First-principles data

r2SCAN+rVV10 gives CoSe4V in #31 a total magnetic moment per atom of 0.1 Bohr magnetons per atom.